First-principles data

DFT (r2SCAN) predicts that BiRhS (space group P213) has an incompressibility of 119 GPa.
DFT (r2SCAN) gives Ir₃Lu₂Si₅ (space group Ibam, #72) an incompressibility of 181 GPa.
DFT (r2SCAN) predicts that Sn₂PdYb (space group Cmcm, #63) has an incompressibility of 74 GPa.
DFT (r2SCAN) predicts that W2NiRh (space group Pmm2) has an incompressibility of 298 GPa.
DFT (r2SCAN) gives BiZr₃ (space group I-4, #82) an incompressibility of 101 GPa.
DFT (r2SCAN) predicts that Mg4Ag3Zn2 (space group C2/m) has an incompressibility of 67 GPa.
DFT (r2SCAN) gives PdY₂ (space group Pnma, #62) an incompressibility of 64 GPa.
r²SCAN+rVV10 predicts that HgCdTe2 (space group P3m1) has an incompressibility of 43 GPa.
DFT (r2SCAN) gives Y₃C₄ (space group P4/mnc, #128) an incompressibility of 120 GPa.
DFT (r2SCAN) predicts that Ir₃Fe₅ (space group Cmmm, #65) has an incompressibility of 237 GPa.
DFT (r2SCAN) predicts that Ag₂Mg (space group Cmcm, #63) has an incompressibility of 81 GPa.
DFT (r2SCAN) predicts that Hg₂Rb (space group Imma, #74) has an incompressibility of 14 GPa.
r²SCAN+rVV10 gives TaTl₃S₄ (space group I-43m, #217) an incompressibility of 28 GPa.
DFT (r2SCAN) predicts that B8 aluminium arsenide has an incompressibility of 93 GPa. As measured, it has a bulk modulus of 73 GPa (NiAs type, high-pressure phase, extrapolated to zero pressure, EDXD).
r²SCAN+rVV10 predicts that BiSb₃Te₆ (space group Cm, #8) has an incompressibility of 30 GPa. As measured, Bi0.5Sb1.5Te3 (alloy, R-3m) has a bulk modulus of 43.7 GPa (initial sample before powdering, 4 mass% excess Te, ultrasonic).
DFT (r2SCAN) gives Al₄Zn₄Mg₅ (space group I4/m, #87) an incompressibility of 62 GPa.
DFT (r2SCAN) gives PbBa₂B₆O₁₂ (space group R-3c, #167) an incompressibility of 51 GPa.
DFT (r2SCAN) gives SnNi₂Tb₆ (space group Immm, #71) an incompressibility of 59 GPa.
DFT (r2SCAN) predicts that Ag₂PdY (space group I4/mmm, #139) has an incompressibility of 101 GPa.
DFT (r2SCAN) predicts that ZnSc2(SeO3)4 (space group Pc) has an incompressibility of 40 GPa.
r²SCAN+rVV10 predicts that La₄GeSbSe₂ (space group P2/m, #10) has an incompressibility of 64 GPa.
DFT (r2SCAN) predicts that RuBiTe (space group P2₁/c, #14) has an incompressibility of 107 GPa.
DFT (r2SCAN) predicts that Ga₂La (space group P6/mmm, #191) has an incompressibility of 73 GPa.
DFT (r2SCAN) gives Mg3Pd2Zn (space group P4/mmm) an incompressibility of 83 GPa.